- clean Mo(110) + 14.3 N/nm², recoil ejection of N from the surface, outward normal impulse on an outermost nitrogen atom bound to the surface via 2 molybdenum neighbors, recoil energy 8.372 eV, one trajectory in a 0.84 nm² simulation cell at 0 K: r²SCAN molecular dynamics sphere-integrated magnetic moment on the N after 68.85 fs 1.89 Bohr magnetons
- niobium monocarbide (Fm-3m, cubic), Ti at an interstitial site: RPBE on r²SCAN geometries (remark: not checked against measurements; the ideal crystal is unstable in this method) heat of solution of Ti from bulk titanium 7.35 eV